Calculated properties

| compound | symmetry | functional | result |
|---|---|---|---|
| Au₃AgBa₆ | P2₁/m, No. 11 | r2SCAN | Ba 5d partial density of states at the Fermi level per eV per Ba atom 0.70; Ag 4d partial density of states at the Fermi level per eV per Ag atom 0.018; Au 5d partial density of states at the Fermi level per eV per Au atom 0.021 |
| MnCrNbTe4 | Cm | r2SCAN | normalized volume derivative of the magnetic moment, (V/M)(dM/dV) 0.66; bulk modulus (K) 44.2 GPa |
| hcp In | P63/mmc | r2SCAN | g(E_F) 0.44 per eV per atom |
| PaScNa₂Te₄ | P2/m, No. 10 | r2SCAN+rVV10 | V/N 30.1 Å3/atom |
| K3Rh2O6 | R-3 | HSE06 | theoretical band-gap energy 0.87 eV |
| CoNi₂Te₂ | Ibam, No. 72 | r2SCAN | ε_2^inter(3 eV) 10; ε_2^inter(5 eV) 9.1 |
| Ba₅SiSb₂ | Pnma, No. 62 | r2SCAN+rVV10 | avg. Bader vol. (Ba) 32.4 Å^3; avg. Bader vol. (Si) 47.9 Å^3; avg. Bader vol. (Sb) 57.0 Å^3 |
| InGaHfF6 | C2 | r2SCAN | bulk modulus (K) 8.3 GPa |